Simulation summary

At the r2SCAN+rVV10 level, Al_3/1T-SnS2 (monolayer) (energetically best arrangement flat on the substrate) (remark: the flat form isn't level) shows a r_min(Al-Al) within the cluster of 2.55 angstrom, a shortest distance to a surface S atom of 2.29 angstrom, a Bader charge transfer from the cluster to the support (positive when the cluster loses electrons) of 3.35 e, a μ_spin(cluster), Hirshfeld of 0.0 μ_B and an E_adh (vs. isolated cluster at its as-adsorbed geometry, positive if bound) of 4.09 eV.